DFT results

According to GGA-PBEsol, CaHfPt2 in P4/mmm, No. 123 has a bulk resistivity at room temperature of 14.3 μΩ cm. At the GGA-PBEsol level, Y2ZnSi2 in Immm, No. 71 shows a bulk resistivity at room temperature of 40.6 μΩ cm.